Calculated properties

1. unsupported 6-cation-layer Hf$_{0.5}$Zr$_{0.5}$O$_{2}$ (100) slab cleaved from the monoclinic P21/c phase, Hf and Zr in alternate planes, with 2 HCl taken up on each face per 27 Å² cell: r2SCAN+rVV10 (remark: not checked against measurements; sensitive to the arrangement of H) magnitude of the vacuum potential step across the slab 0.00 eV, ionization potential change ΔI compared with the bare slab (bulk valence band top to vacuum level, both faces averaged) 0.80 eV
2. a free-standing (011) film of 8 cation layers cut from monoclinic (P21/c) ZrO2, with 3 NH3 taken up on each face per 38 Å² cell: r2SCAN on r2SCAN+rVV10 geometries (remark: not checked against measurements; sensitive to the arrangement of H) magnitude of the vacuum potential step across the slab 0.00 eV
3. t-HfO$_{2}$ (001) slab in vacuum (P42/nmc, 4 cation layers), indexed on a 3.6 × 3.6 × 5.2 Å cell, with 2 H2O taken up on each face per 25 Å² cell: LDA on r2SCAN+rVV10 geometries (remark: not checked against measurements; the film left that phase as it relaxed, and what it became depends on the search; sensitive to the arrangement of H) magnitude of the vacuum potential step across the slab 0.00 eV